{"formula": "Ti2Ir2RhPt3", "sg": "Fmmm", "xc": "DFT (PBEsol)", "density of states within about 0.4 eV of the Fermi level [states/eV per atom]": 0.511, "shear modulus (Hill average) [GPa]": 170.0, "Young's modulus (Hill average) [GPa]": 426.4, "highest zone-centre vibration of the computed cell [cm⁻¹]": 241.3, "energy of mixing from TiIrPt2 and TiIrRh2 in the P4/mmm structure [meV/atom]": -20.73, "Poisson's ratio (Hill average)": 0.254}